Computed values

Task: estimate the r2SCAN result for an In atom (neighbours O at 2.09, 2.12, 2.13, 2.18 and 2.27 Å; nearest metal Ga at 3.06 Å; 4.82 Å from the defect) at an O vacancy (charge +1; the missing O was bonded to 3 In and 1 Zn; nearest metals In at 1.8 Å, Zn at 1.9 Å, In at 2.5 Å, In at 2.6 Å and Ga at 3.5 Å) in non-crystalline InGaZnO4 (remark: not checked against measurements; a learned potential made the glass; this method's Ga and In couplings were 30 to 70% too small in two measured radicals; the isotropic part lacks core polarization; this form is never the stable one in HSE06).
Answer: isotropic ¹¹⁵In hyperfine coupling 45.2 MHz, principal ¹¹⁵In hyperfine value (smallest in size) 43.7 MHz, principal ¹¹⁵In hyperfine value (middle in size) 44.0 MHz and principal ¹¹⁵In hyperfine value (largest in size) 47.9 MHz